{"formula": "rhombohedral Hf9SeS17", "sg": "#160", "xc": "DD-r2SCANH", "computed max. energy gap near E_F [eV]": 2.198, "computed occupied-unoccupied gap [eV]": 2.198}
{"formula": "hexagonal Ba2AgAuSb2", "sg": "#187", "case": "neutral V_Au defect, 24-atom cell, μ_i = μ_i(pure element)", "xc": "AM05", "remark": "doubtful: it includes the strain energy of another functional's geometry", "energy of formation [eV]": 0.9}
{"formula": "monoclinic AsSe2", "sg": "#5", "xc": "HSE06+D3", "computed electronic band gap [eV]": 1.9}
{"formula": "monoclinic Mg2CdZnS4 (010) surface", "sg": "#8", "case": "thickness t = 9.9 Å", "xc": "HSEsol", "ionization potential [eV]": 6.9}